Simulation summary

[PBEsol] FeGa₃Nb₂ (P6₃/mmc, no. 194): wavenumber of the lowest-lying optical phonon at the Brillouin zone centre (negative if imaginary) = 92.59 1/cm
[SevenNet-l3i5 (machine-learned potential)] CuGa₄Ni₂Y (R3̄m, no. 166): wavenumber of the lowest-lying optical phonon at the Brillouin zone centre (negative if imaginary) = 71.58 1/cm
[PET-MAD-S 1.6 (machine-learned potential)] Ru2ZnAl3 (P4/mmm): wavenumber of the lowest-lying optical phonon at the Brillouin zone centre (negative if imaginary) = 119.9 1/cm
[PET-MAD-S 1.6 (machine-learned potential)] CMoNbRu (P6̄m2, no. 187): wavenumber of the lowest-lying optical phonon at the Brillouin zone centre (negative if imaginary) = 52.84 1/cm